Formula  Space group  System  Method  Remark  Result
ordered Mg₀.₇₅Hg₀.₂₅S  Cmmm, no. 65  -  r2SCAN meta-GGA  without LO-TO splitting  highest optical phonon frequency at Γ 319 cm^-1
tin lead arsenide (Sn₅PbAs₆)  Cm, no. 8  keeping the Sn₅GeAs₆ lattice  rVV10  -  min. optical phonon freq. at Γ (imag. as negative) 32.84 cm^-1
magnesium bismuth oxide (MgBi₂O₆)  P-31m, no. 162  -  r2SCAN+D3(BJ)-ATM  -  average volume per atom 12.8 Å^3/atom
SrSn2  Pnma  -  PET-OMAD-S (machine-learned potential)  -  formation energy -0.53 eV atom⁻¹